Simulation summary

compound; space group; case; method; remark; result
4H-SiC; -; magnesium-carbon pair (Mg_Si–C_i), cubic-like Si lattice site (k), N↑ − N↓ = 0 at charge +2 and 1 at charge +1 (moments in μB), local-minimum but not lowest-energy structure at charge +2; DD-r2SCAN; "it has rearranged away from the named sites; the same atoms are lower as another defect; such values missed their lab check"; "relaxation energy (charge +2, from the geometry of charge +1) 0.55 eV; Huang Rhys factor (charge +2, from the geometry of charge +1) 8.3; effective phonon energy (charge +2, along the +2/+1 configuration coordinate) 61 meV; relaxation energy (charge +1, from the geometry of charge +2) 0.54 eV; Huang Rhys factor (charge +1, from the geometry of charge +2) 8.5; effective phonon energy (charge +1, along the +2/+1 configuration coordinate) 58 meV"
alpha-Al2O3; -; gallium-hydrogen pair (Ga_Al–H_i), net spin moment: 0 μB for charge +1, 1 μB for charge 0, metastable defect configuration for charge +1; HISS; "one charge is never the lowest (negative U); such values missed their lab check"; relaxation energy (charge +1, from the geometry of charge 0) 4.77 eV
monoclinic HfO2; P21/c, No. 14; tantalum-hydrogen pair (Ta_Hf–H_i), net spin moment: 1 μB for charge +1, 0 μB for charge 0, metastable defect configuration for charge +1; HISS; "one charge is never the lowest (negative U); a lower electronic state was found; such values missed their lab check"; "relaxation energy (charge +1, from the geometry of charge 0) 2.56 eV; relaxation energy (charge 0, from the geometry of charge +1) 3.40 eV"
monoclinic Ga2O3; -; antimony at the gallium position (SbGa), 6-coordinate Ga site, mean Ga–O bond length 2.00 Å, spin-only moments 1 μB (charge +1) and 0 μB (charge 0); HSE06; "one charge is never the lowest (negative U); such values missed their lab check"; "relaxation energy (charge +1, from the geometry of charge 0) 1.22 eV; Huang Rhys factor (charge +1, from the geometry of charge 0) 28; effective phonon energy (charge +1, along the +1/0 configuration coordinate) 38 meV; relaxation energy (charge 0, from the geometry of charge +1) 1.03 eV; Huang Rhys factor (charge 0, from the geometry of charge +1) 22; effective phonon energy (charge 0, along the +1/0 configuration coordinate) 39 meV"
hafnium zirconium oxide (HfZrO4); Pc, No. 7; tantalum-hydrogen pair (Ta_Hf–H_i), net spin moment: 0 μB for charge -2, 1 μB for charge -3; r2SCAN; "from an extrapolated curve; such values missed their lab check"; "relaxation energy (charge -3, from the geometry of charge -2) 0.61 eV; Huang Rhys factor (charge -3, from the geometry of charge -2) 15"
hexagonal GaN; -; lithium-beryllium pair (Li_Ga–Be_i), net spin moment: 1 μB for charge +1, 0 μB for charge 0; DD-r2SCAN; "it has rearranged away from the named sites; the same atoms are lower as another defect; from an extrapolated curve; such values missed their lab check"; "relaxation energy (charge +1, from the geometry of charge 0) 0.61 eV; Huang Rhys factor (charge +1, from the geometry of charge 0) 15"
diamond cubic Si; Fd-3m, No. 227; boron-platinum pair (BSi–PtSi), net spin moment: 1 μB for charge 0, 0 μB for charge -1; HSE06; such values missed their lab check; "relaxation energy (charge 0, from the geometry of charge -1) 0.09 eV; Huang Rhys factor (charge 0, from the geometry of charge -1) 3.9; effective phonon energy (charge 0, along the 0/-1 configuration coordinate) 23 meV; relaxation energy (charge -1, from the geometry of charge 0) 0.10 eV; Huang Rhys factor (charge -1, from the geometry of charge 0) 4.0; effective phonon energy (charge -1, along the 0/-1 configuration coordinate) 24 meV"
hexagonal La2O3; -; carbon at the lanthanum position (CLa), net spin moment: 0 μB for charge +1, 1 μB for charge 0; r2SCAN; "one charge is never the lowest (negative U); from an extrapolated curve; such values missed their lab check"; "relaxation energy (charge 0, from the geometry of charge +1) 0.95 eV; Huang Rhys factor (charge 0, from the geometry of charge +1) 32"
monoclinic ZrO2; P21/c, No. 14; carbon at the oxygen position (CO), on O bonded to 3 Zr at 2.09 Å on average, magnetization 1 μB per cell at charge +1 and 0 μB per cell at charge 0, not the lowest-energy form at charge 0; DD-r2SCAN; "one charge is never the lowest (negative U); such values missed their lab check"; "relaxation energy (charge +1, from the geometry of charge 0) 1.10 eV; Huang Rhys factor (charge +1, from the geometry of charge 0) 22; effective phonon energy (charge +1, along the +1/0 configuration coordinate) 44 meV; relaxation energy (charge 0, from the geometry of charge +1) 1.05 eV; Huang Rhys factor (charge 0, from the geometry of charge +1) 21; effective phonon energy (charge 0, along the +1/0 configuration coordinate) 44 meV"
c-In2O3; -; molybdenum-vacancy pair (MoIn–VIn), 6-fold O-coordinated In site (mean distance 2.19 Å) and 6-fold O-coordinated In site (mean distance 2.19 Å), total magnetic moment 1 μB for q = +3 and 0 μB for q = +2; HSE06; "one charge is never the lowest (negative U); a lower electronic state was found; such values missed their lab check"; "relaxation energy (charge +3, from the geometry of charge +2) 1.42 eV; Huang Rhys factor (charge +3, from the geometry of charge +2) 42; effective phonon energy (charge +3, along the +3/+2 configuration coordinate) 31 meV; relaxation energy (charge +2, from the geometry of charge +3) 1.43 eV; Huang Rhys factor (charge +2, from the geometry of charge +3) 44; effective phonon energy (charge +2, along the +3/+2 configuration coordinate) 30 meV"